Calculated properties

At the HSE06 ΔSCF on r2SCAN+rVV10 geometries level, an F atom (bonded to C, and to Zr of the surface) of intact adsorbed CF4 on pristine monoclinic ZrO2(-111) (coverage = 0.75/nm2) (remark: not checked against measurements) shows a chemical shift ΔE_b of the fluorine 1s binding energy relative to fluorine bonded to carbon in CF4 vapour of -0.60 eV.
At the HSE06 ΔSCF on r2SCAN+rVV10 geometries level, an F atom (bonded to 2 Hf of the surface) of reacted ClF3 (split into ClF2 (on Hf) and F (on Hf)) on amorphous HfO2 with 6.7 F per nm² (coverage 0.84 per nm²) (remark: not checked against measurements; one small patch, and a learned potential made the glass; the surface is metastable, as it has a lower form; other products may be lower) shows a F 1s CLS relative to gas-phase ClF3 (F bonded to Cl, averaged over 3 atoms) of -3.20 eV.